Computed values

According to r²SCAN, cubic Li-Au compound Li₃Au in Fm3̄m, cubic (r2SCAN-optimized geometry) (remark: the lattice has imaginary phonons at 295 K in one or more functionals) has a ρ₀λ product (constant mean free path approximation) of 12.4 ×10⁻¹⁶ Ω m².
According to r2SCAN+rVV10, a substrate-free HfO₂ film with a thickness of 6 cation layers, cut parallel to the (100) plane of the polar Pca21 crystal (polar axis along c, under -1.5% biaxial strain, clean surfaces) (remark: not checked against measurements) has an average Bader charge on the cations of cation plane 1, counting inwards from the surface (mean of the two sides) of 2.58 e, an average Bader charge on the cations of cation plane 2, counting inwards from the surface (mean of the two sides) of 2.65 e and an average Bader charge on the cations of cation plane 3, counting inwards from the surface (mean of the two sides) of 2.65 e.
According to PBEsol + Landauer transport, Ag solute at the fcc Cu Σ3 (111)[11̄0] STGB (coherent twin) (solute in place of Cu, solute density per area 3.01 nm⁻²) (remark: the same calculation in r2SCAN missed its lab check on pure metals' clean boundaries; the solute hardly binds there; the solute's site lies off the boundary plane; may not be converged) has an excess specific resistance relative to the clean boundary of 0.0292 fΩ m², a specific resistance (resistance × area) of 0.0559 fΩ m², an electron reflection coefficient R (mean) of 5.86 % and an areal Landauer conductance of 1.049 ×10¹⁵ S/m².
At the binary-encounter-Bethe (BEB) theory on Hartree-Fock orbitals with an ωB97M-V threshold level, gaseous MoO2Cl(OtBu) (name: (tert-butoxo)chlorodioxomolybdenum) (remark: not checked against measurements; Hartree-Fock's electronic state may differ from DFT's) shows a total ionisation cross section σ_ion for 12 eV electrons of 0.0882 Å², a total ionisation cross section σ_ion for 15 eV electrons of 0.917 Å², a total ionisation cross section σ_ion for 20 eV electrons of 4.75 Å², a total ionisation cross section σ_ion for 30 eV electrons of 11.2 Å², a total ionisation cross section σ_ion for 50 eV electrons of 17.4 Å² and a total ionisation cross section σ_ion for 70 eV electrons of 19.3 Å².
At the r2SCAN on r2SCAN+rVV10 geometries level, a surface O atom (bonded to H and Ga, and to Ta of the adsorbate; 0.3 Å below the adsorbate-free surface's top heavy atom) beside the adsorbed product of the step O-TaCl4* + H2O → O-TaCl3(OH)* + HCl (earlier: TaCl5 binds at O-H and loses Cl as HCl) on amorphous InGaZnO4 with 6.9 OH per nm² (coverage 0.86 per nm²) (remark: one small patch, and a learned potential made the glass; the surface is metastable, as it has a lower form; the product may have lower forms) shows an initial-state Bader charge of O (no core hole) of -1.30 e and a QTAIM charge of O in the presence of the core hole, including the hole's charge of -0.99 e.
At the HSE06-D3(BJ)//r2SCAN+rVV10 level, the reaction [C4H9O3P]H* + Ru(EtCp)2 → [C4H9O3P]Ru(EtCp)* + EtCpH (Ru(EtCp)2 = bis(ethylcyclopentadienyl)ruthenium) at a full inhibitor layer of butylphosphonic acid (bound by BuPO3H2 + OH* → PC4H10O3* + H2O; 5.4 per nm²), less one molecule per cell, on amorphous Al₂O₃ with 7.2 OH/nm² (cell footprint 1.11 nm²) (remark: not checked against measurements; one patch of a glass that a learned potential made; the reference layer relaxed to a lower form; the slab has a lower form) shows a transition-state energy relative to the separated reactants of 1.82 eV, a transition-state energy relative to the adsorbed state of 2.63 eV, a reaction energy from the separated reactants to the adsorbed products of 1.11 eV and a ΔE_rxn (separated reactants → separated products) of 1.55 eV.
According to r²SCAN, gallium-site niobium (NbGa) in wurtzite GaN (overall spin moment 0 μB when the defect charge is +2, 1 μB when it is +1) (remark: such values missed their lab check) has a FWHM at 0 K of the luminescence from hole capture by a centre of charge +1 of 0.43 eV.
According to HSE06 on r2SCAN geometries, an O atom (bonded to 3 In; to 2 In and 1 Ga without the defect; 1.79 Å from the defect) at an O vacancy (charge +2; the missing O was bonded to 2 In and 1 Ga; nearest metals In at 2.0 Å, In at 2.4 Å, Ga at 2.6 Å, Ga at 3.0 Å and Ga at 3.4 Å) in amorphous In-Ga-Zn oxide (In:Ga:Zn = 3:2:1) (remark: such values missed their lab check; a learned potential made the glass) has a ¹⁷O C_Q of 3.81 MHz.
According to r2SCAN-D4//ωB97X-D3(BJ), gaseous MoOCl⁻ (triplet, anion of: chlorooxomolybdenum) (remark: a ground state's spin is unsure) has a ΔE_elec (quintet − triplet) of -0.12 eV.
According to ωB97X-D3(BJ), gaseous Ir(NH2) (name: amidoiridium) has an ω_harm (mode 1 of 6, numbered by increasing wavenumber) of 157 cm-1, an ω_harm (mode 2 of 6, numbered by increasing wavenumber) of 752 cm-1, an ω_harm (mode 3 of 6, numbered by increasing wavenumber) of 800 cm-1, an ω_harm (mode 4 of 6, numbered by increasing wavenumber) of 1565 cm-1, an ω_harm (mode 5 of 6, numbered by increasing wavenumber) of 3577 cm-1 and an ω_harm (mode 6 of 6, numbered by increasing wavenumber) of 3687 cm-1.
At the r²SCAN level, substitutional N at the O site in a-InGaZnO with In:Ga:Zn = 1:2:1 (defect charge 0, one N–Zn bond (1.87 Å) and two N–Ga bonds (1.88, 1.91 Å)) (remark: a learned potential made the glass) shows a Bader charge q_Bader of that N of -1.16 e.
At the PBEsol on r2SCAN+rVV10 geometries level, a substrate-free Hf₀.₅Zr₀.₅O₂ film with a thickness of 5 cation layers, cut parallel to the (111) plane of the polar Pca21 crystal ([001] polar axis, Hf and Zr on alternating atomic planes, adsorption of 1 H₂O per face plus transfer of 1 H⁺ from the positive to the negative face in each 45 Å² cell) (remark: not checked against measurements; sensitive to the arrangement of H) shows a vacuum level (VL) offset of the +P face with respect to the −P face of 0.66 eV.
At the scalar-relativistic MP2 level, a neutral Li atom interacting with a neutral B atom in vacuum (lowest state found, E(AB) − E(A) − E(B)) (remark: not checked against measurements) shows an interaction energy ΔE_int at 0.6 Å of 35.65 eV, an interaction energy ΔE_int at 0.7 Å of 23.13 eV, an interaction energy ΔE_int at 0.8 Å of 16.01 eV, an interaction energy ΔE_int at 0.9 Å of 11.47 eV, an interaction energy ΔE_int at 1 Å of 8.214 eV and an interaction energy ΔE_int at 1.1 Å of 5.717 eV.
According to r2SCAN+rVV10 with HSE06 band edges, Ru on Sn's site in α-SnO in P4/nmm (with chemical potentials relative to the elements of 0 eV for Ru and 0 eV for Sn) (remark: an unsure finite-size correction; not checked against measurements) has a formation energy in the +1 charge state with the Fermi level at the valence band maximum of 3.23 eV, a formation energy in the 0 charge state with the Fermi level at the valence band maximum of 3.21 eV, a formation energy in the -1 charge state with the Fermi level at the valence band maximum of 4.09 eV, a formation energy in the -2 charge state with the Fermi level at the valence band maximum of 4.62 eV and a ΔHf (EF = E_VBM + Eg/2) of 3.21 eV.
According to r2SCAN+rVV10, one Pd atom on free-standing single-layer 1H-MoS₂ with a lone substitutional Nb on one Mo position (remark: this method missed its lab check) has a binding energy at the most stable site, relative to the free atom (positive = bound) of 3.04 eV, an ETS − E_free atom for penetration through the sheet of 2.09 eV, a formation energy at the most stable site, referenced to bulk Pd of 1.40 eV, an energy relative to bulk Pd at the transition state for passing through of 6.53 eV, a ΔE_min (ref. adatom on pristine sheet) of -0.39 eV and an energy at the through-sheet saddle point with respect to an adatom on the defect-free sheet of 4.74 eV.
According to HSE, a pair made of a hydrogen interstitial and a hydrogen interstitial (Hᵢ–Hᵢ) in h-BN (at the measured lattice, charge +1, spin 1/2, about Cs symmetry, nucleus: N with 3 B at 1.46 Å, 1.86 Å from the atom with the most spin) (remark: this charge is never the stable one) has a ¹⁴N principal hyperfine coupling constant (smallest in magnitude) of 9.64 MHz, a principal component of A(¹⁴N) with the second-largest magnitude of 9.66 MHz, a ¹⁴N hyperfine A-tensor eigenvalue with the largest absolute value of 34.4 MHz and a core-polarization correction to the ¹⁴N Fermi-contact hyperfine coupling of -7.87 MHz.